Computed values

LaRhSn in P6̄2m; MS2 (remark: doubtful: it includes the strain energy of another functional's geometry); formation enthalpy: -0.94 eV atom⁻¹
hexagonal niobium diboride; PBEsol; V/N: 9.1 Å3/atom
GaNbSe₂Te₂ in P6̄m2; LDA+SOC; density of states within about 0.2 eV of the Fermi energy: 1.096 states/eV per atom
As₂Se₃ (arsenic(III) selenide), two-dimensional crystal, in the unit cell of As₂S₃; HSE06@PBE; electron affinity (EA): 3.49 eV